ordered Rb0.5Na0.5BO2 in R32 was studied in r2SCAN, where its volume equals 14.1 Å³ per atom. Within r2SCAN, La3SnCN in P4mm is found to have a magnetic moment of 0.00 μB per atom.